Computed values

- BaCdSn2Te4 in P2/m: r2SCAN enthalpy of formation -0.67 eV atom⁻¹
- KMgSb in P63/mmc: PET-OMat-S (machine-learned potential) enthalpy of formation -0.46 eV atom⁻¹
- PbSi9 in Imm2: HSE06 (remark: doubtful: it includes the strain energy of another functional's geometry) enthalpy of formation 0.13 eV atom⁻¹
- Ge4SSe2Te in P4/mmm: PET-OMat-S (machine-learned potential) enthalpy of formation -0.14 eV atom⁻¹
- ScPdCoGa in F-43m: WC (remark: not the ground state) enthalpy of formation -0.63 eV atom⁻¹
- K5AuBr4 in C2/m: r2SCAN enthalpy of formation -1.71 eV atom⁻¹
- ScInN2 in P4/nmm: RPA@r2SCAN enthalpy of formation -0.97 eV atom⁻¹
- Na5BrI4 in I4/mmm: PBEsol+D3(BJ) enthalpy of formation -1.76 eV atom⁻¹
- CoNiAg in I4mm: r2SCAN enthalpy of formation 0.25 eV atom⁻¹
- TaW5Mo2 in I4/mmm: r2SCAN+SOC enthalpy of formation -0.05 eV atom⁻¹
- Ba5SrB2P2O6 in P-6m2: MACE-MPA-0 (machine-learned potential) enthalpy of formation -2.36 eV atom⁻¹
- Ta2W2O11 in R-3m: r2SCAN+D3(BJ) enthalpy of formation -2.64 eV atom⁻¹